hexagonal AlCV2 [No. 194], sodium atom occupying an aluminum lattice site by r²SCAN → local magnetic moment on Na 0 μB, V_rel 6.6 Å3, shortest Na-V interatomic distance 2.78 Å, shortest Na-Al interatomic distance 2.89 Å
reaction [Mn(C4H4O6)(H2O)3](aq) ⇌ [Mn(C4H3O6)(H2O)3]⁻(aq) + H⁺(aq), ligand, in any protonation state: L-tartrate by r2SCAN-D4/SMD//B3LYP-D4 with no outer waters and a literature proton hydration energy (remark: the same calculation in ωB97M-V/SMD missed its lab check; the method's mean absolute error on like measurements is 4.0 log units) → acid dissociation constant (pKa) at 25 °C 12.0
(11-20) face of 4H-SiC, initially bare, after uptake of 7.5 Cl per square nanometre, reaction 1/2 Cl2(g) → Cl(surface), 1.07 nm² surface cell by HSE06//r2SCAN+rVV10 (remark: r2SCAN+rVV10 missed its lab check on metals) → average reaction energy from zero to this coverage -2.06 eV, ΔEr averaged over the coverage interval starting at 3.7 nm⁻² and ending at this coverage -2.01 eV
reaction Ru(EtCp)2* → Ru(EtCp)* + (EtCp)* on Al-terminated RuAl(100) precovered with 6.2 CH3 per nm², surface cell area 1.61 nm² by harmonic transition-state theory on RPBE//rev-vdW-DF2 (remark: only an estimate, as no saddle converged; may be too fast, as any rise to the separated fragments isn't counted) → decadic logarithm of the reactive sticking coefficient at 300 °C in the absence of blocking by the layer -43.9
gas-phase reaction ScCl3(py) → ScCl3 + pyridine, py: pyridine by a collision-limit estimate on r2SCAN-D4//PBE0-D3(BJ) (remark: not checked against measurements) → log10(k∞,max/s⁻¹) at 200 °C -0.2, log10(k∞,max/s⁻¹) at 300 °C 3.0, log10(k∞,max/s⁻¹) at 400 °C 5.2
first intermediate in the aqueous cleavage of the Al-N bond of Al(OH)2(H2O)-NHAl(OH)2(H2O) (a cluster model of AlN) by oxalic acid, 3 further explicit waters, etchant at 1 mol/L, a path on which the metal first binds the new group; at this point: with the bond whole and a new group other than water on the metal by B3LYP-D4/C-PCM → distance between the central Al and the leaving N 1.981 Å
amorphous In-Ga-Zn oxide (In:Ga:Zn = 5:1:3), O atom (neighbours Ga at 2.00 Å (which has 6 O), In at 2.14 Å (6 O), In at 2.19 Å (6 O), In at 2.25 Å (5 O)), defect-free, quenched sample 6 by LAK ΔSCF on r2SCAN geometries (remark: not checked against measurements; a learned potential made the glass) → O 1s core-level binding energy shift relative to the O average in the defect-free film 0.04 eV
orthorhombic MgO2Zn [No. 26], antimony atom occupying a zinc lattice site, ordered structure, atoms exchanged with the bulk elements by rev-vdW-DF2 with HSE06 band edges (remark: not checked against measurements) → defect formation enthalpy with the Fermi energy at midgap 1.62 eV, q minimizing the formation energy E_f(q) at EF = Eg/2 above the VBM 1 e
interstitial O near the a-Al2O3/a-InGaZnO4 interface, depth of 0.9 Å in amorphous Al2O3 from interface 2, 2 O neighbor(s) in charge state +2, 3 Al neighbor(s) in charge state -2 by HSE06 (remark: one site in one model; the glass itself may hold the carrier; its depth differs with its charge; this method missed its lab check) → Et − Ev (+2/+1), a-InGaZnO4 0.21 eV, EC − Et (+2/+1, a-InGaZnO4) 2.42 eV, Et − Ev (+2/+1), a-Al2O3 0.04 eV, EC − Et (+2/+1, a-Al2O3) 5.39 eV
amorphous Ga-Zn-O with Ga:Zn = 1:2, O atom (bonded to 4 Zn; 2.72 Å from the defect) at an O vacancy holding one H (charge +1; as H on metal; the missing O was bonded to 4 Zn; nearest metals Zn at 1.7 Å, Zn at 1.9 Å, Zn at 2.1 Å, Zn at 2.4 Å and Zn at 3.4 Å) by r²SCAN (remark: such values missed their lab check; a learned potential made the glass) → ¹⁷O quadrupole coupling constant (C_Q) 3.55 MHz, electric field gradient asymmetry parameter 0.25
elementary step Si3H8(ads) + F(ads) → SiH3SiH2SiH2(ads) + HF(ads) on tetragonal WSi2(112) (Si termination) precovered with 14.5 F nm⁻², surface cell area 1.24 nm² by harmonic transition-state theory on optB88-vdW//rev-vdW-DF2 (remark: the same calculation in rev-vdW-DF2 missed its lab check on clean surfaces' barriers; the surface itself rearranges; the layer rearranges into a lower form than its reference; the layer rearranges into a higher form than its reference, and a lower one may exist; the layer has a lower arrangement that the search missed; may include a further rebuilding of the surface) → log10 of the backward rate constant in site⁻¹ s⁻¹ at 300 °C and unit coverages -3.3
m-O2Zr, vanadium atom occupying a zirconium lattice site, charge 0, spin 1/2, about C1 symmetry, nucleus: Zr with 7 O at 2.04 to 2.29 Å, 3.15 Å from the atom with the most spin by DD-PBE0 on HSE06 geometries (remark: hardly checked against measurements for such a metal; the isotropic part is numerically unsure by about 3 MHz; the isotropic part lacks core polarization) → a_iso(⁹¹Zr) -16.1 MHz
(001)-oriented polar orthorhombic Hf0.5Zr0.5O2 (space group Pca2_1) between short-circuited oxygen-terminated IrO2(100) electrodes, 8 cation planes thick, ordered alloy, rutile IrO2 strained to fit the film, abrupt single-domain model, polarization counted from cubic fluorite, with 1/2 O added and 1/2 H added for each outermost cation at its top interface, polarized away from the top interface, at the interface that the polarization points away from by r2SCAN+rVV10 (remark: not checked against measurements; the film reconstructed here) → areal number density of film Zr to electrode O contacts 2.5 per nm², smallest interatomic separation between film-side Zr and electrode-side O 2.30 Å, average Zr(film)–O(electrode) contact distance 2.45 Å, areal number density of film Hf to electrode Ir contacts 6.3 per nm², smallest interatomic separation between film-side Hf and electrode-side Ir 2.97 Å, average Hf(film)–Ir(electrode) contact distance 3.54 Å
HF-exposed α-quartz SiO2(0001), 9.7 F nm⁻², with 1.4 HF nm⁻² adsorbed, 1.44 nm² surface cell by RPBE//r2SCAN+rVV10 (remark: a rebuilt layer, which a real surface needn't reach) → ΔE_vac vs. the unmodified surface (referenced to the potential deep in the slab) -0.18 eV
hydroxylated MgO(111) surface (13.1 bridging OH/nm²), band of the C-H stretch of CH3 bonded to N (the highest in wavenumber of 3 such; 3 modes per cell) at the reacting site after the step O-H* + Hf(NMe2)4 → O-Hf(NMe2)3* + HNMe2, cell area 0.9 nm² by rev-vdW-DF2 (remark: not checked against measurements; the product may have lower forms) → integrated IR absorption intensity per cell, polarised along the surface normal 9.0 km/mol
fluorinated monoclinic HfO2(-111) surface (18.3 F/nm²), C atom (bonded to 3 H and C; C-C 1.53 Å; one of 3 alike) of intact adsorbed Hf(NEtMe)4, surface coverage 0.76 nm⁻² by r2SCAN ΔSCF on r2SCAN+rVV10 geometries (remark: its lab check passed, but had no case like this; the surface is metastable, as it has a lower form; a bond of the surface opens) → C 1s binding energy (referenced to the vacuum level of the adsorbate-free surface, calibrated to one measured line) 290.94 eV
reaction Zr(C2H5)Cp2Cl* → Zr(C2H4)Cp2Cl* + H* on Al-terminated D023-ZrAl3(110) by RPBE//rev-vdW-DF2 → reaction barrier measured from the adsorbed reactant 1.18 eV
amorphous In-Ga oxide (In:Ga = 2:1), O atom (bonded to 3 In and 1 Ga; 2.54 Å from the defect) at an O vacancy holding two H (charge 0; as two H on metals; the missing O was bonded to 2 In and 1 Ga; nearest metals Ga at 1.9 Å, In at 2.0 Å, In at 2.1 Å, In at 3.4 Å and In at 3.8 Å) by HSE06 on r2SCAN geometries (remark: such values missed their lab check; a learned potential made the glass; the structure isn't a minimum in HSE06; includes a lasting rearrangement of the glass) → ¹⁷O quadrupole coupling constant (C_Q) -2.29 MHz
diamond cubic Si [Fd-3m], Pt on Si's site next to Se on Si's site, in its lowest form at each charge by HSE06 → defect relaxation volume in charge state +2 at EF = E_VBM 2.6 Å3, charge-state +2 relaxation volume, Fermi level pinned to the conduction band edge -3.1 Å3, dE_f/dε_∥ ((001) biaxial strain, tension positive, charge state +2, EF = E_VBM) -20 meV/%, dE_f/dε for uniaxial stress ∥ [110] (ε > 0 in tension, q = +2, EF = E_VBM, min. over orientations) -72 meV/%, max ∂E_form/∂ε for [110] uniaxial stress, tension positive, maximum taken over orientations, charge state q = +2, εF = VBM 54 meV/%
oxidative addition reaction Pt(CH3)2(CO)2 + HBr → PtH(CH3)2Br(CO)2 in the gas phase by r2SCAN-D4//ωB97X-D3(BJ) (remark: the same calculation in ωB97M-V missed its lab check on activation energies) → enthalpy of activation at 298 K (singlet pathway, from separated reactants) 89.3 kJ mol⁻¹
aqueous conversion of [Sn(C3H4N2)2(H2O)3]²⁺ (roughly square pyramidal, singlet, ligand bound by 2 ring N, protonated at ring N ×2) to [Sn(C3H4N2)2(H2O)]²⁺ (trigonal pyramidal, singlet, ligand bound by 2 ring N, protonated at ring N ×2), balanced by liquid water; ligand, in any protonation state: pyrazole by PBE0-D3(BJ)/SMD//B3LYP-D4 with no outer waters (remark: not checked against measurements) → ΔG°(25 °C) -1.0 kJ mol⁻¹
the reaction HCN* → CN* + H* on Ir(111) precovered with 6.8 CN per nm², 1.03 nm² cell by optB88-vdW//rev-vdW-DF2 (remark: the same calculation in rev-vdW-DF2 missed its lab check on clean surfaces' barriers; the layer rearranges into a higher form than its reference, and a lower one may exist; the barrier may be too high, as the path starts above the reactants' lowest state; the search may have missed a lower arrangement of the layer) → Ea of the reverse step, with the products adsorbed apart as the reference 0.54 eV
amorphous In-Zn-O with In:Zn = 2:1, O atom (of a hydroxyl; neighbours In at 2.22 Å (which has 6 O), In at 2.25 Å (6 O), In at 2.37 Å (6 O); H at 0.983 Å; 0.98 Å from the defect) at interstitial H (charge +1; as a hydroxyl; nearest metals In at 2.7 Å, In at 2.8 Å, Zn at 2.8 Å, In at 2.9 Å and In at 3.1 Å) by r2SCAN with half a core hole (remark: such values missed their lab check; a learned potential made the glass) → O K-edge XANES onset shift (same atom, with defect minus without) 1.97 eV, O K-edge XAS spectral centroid relative to that of the same atom in the absence of the defect 1.17 eV
a Ga vacancy near the interface of HfO2 on GaN(0001), 6.1 Å into the GaN from interface 1, the Ga face, (0001), of GaN against HfO2, at a site bonded to 4 N by HISS (remark: one site in one model; the same calculation in HSE06 missed its lab check) → U_eff (q = -1) 0.42 eV